Compound, Symmetry, System, Functional, Remark, C_Q(⁴⁷Ti) [MHz], Nuclear quadrupole coupling asymmetry η
anatase TiO2, "I4_1/amd, No. 141", "Ni_Ti, charge +1, spin 1/2, about Cs symmetry, nucleus: Ti with 6 O at 1.81 to 2.17 Å, 2.17 Å from the atom with the most spin", HSE06, "not checked against measurements; a lower, rearranged state exists", 31.7, 0.02